DFT results

* cubic Cr2AgTe4 (space group Fd-3m), neutral Te vacancy, tellurium-rich environment: r2SCAN+rVV10 defect formation enthalpy ΔHf 2.1 eV
* rhombohedral boron carbide (space group R-3m), neutral C vacancy, Wyckoff position 3a at (0, 0, 0), C-rich limit: DFT (r2SCAN) defect formation enthalpy ΔHf 0.2 eV
* monoclinic WO3 (space group P21/c), neutral W vacancy, site 4e at 0.47 0.53 0.72, W-rich: DFT (r2SCAN) defect formation enthalpy ΔHf 13.7 eV
* Magnéli phase V7O13, neutral vanadium vacancy, Wyckoff position 2i (0.22, 0.78, 0.55), V-rich limit: r2SCAN+U defect formation enthalpy ΔHf 4.0 eV
* monoclinic Nb2O13Se4 (space group Pc), neutral O vacancy, Wyckoff position 2a at (0.68, 0.25, 0.96), O-rich limit: DFT (r2SCAN) defect formation enthalpy ΔHf 1.9 eV
* cubic SnZnNi (space group F-43m), neutral Sn vacancy, tin-rich environment: DFT (r2SCAN) defect formation enthalpy ΔHf 2.7 eV
* Mn3Al10 (space group P63/mmc), neutral Mn vacancy, Mn-rich: DFT (r2SCAN) defect formation enthalpy ΔHf 1.4 eV
* trirutile-type magnesium tantalate, neutral Ta vacancy, tantalum-rich environment: DFT (r2SCAN) defect formation enthalpy ΔHf 16.1 eV
* Zr5Sn3O (space group P63/mcm), neutral Sn vacancy, Sn-rich: DFT (r2SCAN) defect formation enthalpy ΔHf 3.4 eV
* orthorhombic manganese selenate (MnSeO4) (space group Pnma), neutral Mn vacancy, manganese-rich environment: r2SCAN+U defect formation enthalpy ΔHf 5.9 eV
* triclinic Al4Sr3O9 (space group P-1), neutral O vacancy, Wyckoff position 2i (0.03, 0.81, 0.37), O-rich limit: DFT (r2SCAN) defect formation enthalpy ΔHf 6.4 eV
* Ba2CrN3 (space group P-1), neutral Cr vacancy, Cr-rich: DFT (r2SCAN) defect formation enthalpy ΔHf 4.6 eV
* monoclinic zirconium triselenide (ZrSe3) (space group P21/m), neutral Se vacancy, lattice site 2e, (x, y, z) = (0.04, 0.25, 0.83), at the Se-rich chemical potential: r2SCAN+rVV10 defect formation enthalpy ΔHf 0.6 eV
* rhombohedral Ta4Ag2O11 (space group R-3c), neutral O vacancy, Wyckoff 12c, x = 0, y = 0, z = 0.09, oxygen-rich: DFT (r2SCAN) defect formation enthalpy ΔHf 4.8 eV
* monoclinic Zn2CdS3 (space group Cc), neutral S vacancy, Wyckoff position 4a at (0.14, 0.09, 0.39), S-rich limit: DFT (r2SCAN) defect formation enthalpy ΔHf 3.1 eV
* orthorhombic Sr5B3O9F (space group Pnma), neutral F vacancy, fluorine-rich environment: DFT (r2SCAN) defect formation enthalpy ΔHf 6.7 eV
* orthorhombic lithium orthogermanate (Li4GeO4) (space group Cmcm), neutral Li vacancy, 8g site at (0.15, 0.27, 0.25), under Li-rich conditions: DFT (r2SCAN) defect formation enthalpy ΔHf 4.6 eV
* hexagonal CuNi (space group P63/mmc), neutral Cu vacancy, copper-rich environment: DFT (r2SCAN) defect formation enthalpy ΔHf 1.3 eV
* tetragonal InPd5As (space group P4/mmm), neutral Pd vacancy, Wyckoff position 4i (0, 0.5, 0.29), Pd-rich limit: DFT (r2SCAN) defect formation enthalpy ΔHf 1.2 eV
* Sc7Te (space group Cmcm), neutral Sc vacancy, site 8f at 0 0.48 0.11, Sc-rich: DFT (r2SCAN) (remark: ends as Te on Sc's site beside a vacancy of Te) defect formation enthalpy ΔHf 1.5 eV
* hexagonal MoWSe4 (space group P-6m2), neutral W vacancy, tungsten-rich environment: r2SCAN+rVV10 defect formation enthalpy ΔHf 5.4 eV
* cubic barium zirconate, neutral Ba vacancy, barium-rich environment: DFT (r2SCAN) defect formation enthalpy ΔHf 9.4 eV
* triclinic C8H12O4 (space group P-1), neutral C vacancy, Wyckoff position 2i (0.09, 0.23, 0.46), C-rich limit: r2SCAN+rVV10 defect formation enthalpy ΔHf 0.0 eV
* monoclinic Cu2P7 (space group C2/m), neutral Cu vacancy, Wyckoff position 4i (0.38, 0, 0.21), Cu-rich limit: DFT (r2SCAN) defect formation enthalpy ΔHf 1.1 eV
* tetragonal AgPd2Sc (space group P4/mmm), neutral Ag vacancy, silver-rich environment: DFT (r2SCAN) defect formation enthalpy ΔHf 1.0 eV
* tetragonal V2Te (space group P4/nmm), neutral Te vacancy, tellurium-rich environment: r2SCAN+rVV10 defect formation enthalpy ΔHf 0.9 eV
* hexagonal Fe4BaO7 (space group P63/m), neutral Ba vacancy, barium-rich environment: r2SCAN+U defect formation enthalpy ΔHf 8.3 eV
* monoclinic Ca5Si2N6 (space group C2/m), neutral Ca vacancy, 4h site at (0, 0.24, 0.5), Ca-rich conditions: DFT (r2SCAN) defect formation enthalpy ΔHf 5.1 eV
* Sr2Mg12Zn7 (space group P-6), neutral Zn vacancy, site 1e at 2/3 1/3 0, Zn-rich: DFT (r2SCAN) defect formation enthalpy ΔHf 0.3 eV
* monoclinic Sb2AsSe2 (space group C2/m), neutral Se vacancy, Wyckoff position 4i (0.33, 0, 0.42), Se-rich limit: r2SCAN+rVV10 defect formation enthalpy ΔHf 1.5 eV
* orthorhombic FeHfSi (space group Pnma), neutral Fe vacancy, iron-rich environment: DFT (r2SCAN) defect formation enthalpy ΔHf 2.0 eV
* monoclinic Sr3P3N7 (space group P2/c), neutral P vacancy, Wyckoff position 2f at (0.5, 0.13, 0.25), in the P-rich limit: DFT (r2SCAN) defect formation enthalpy ΔHf 7.8 eV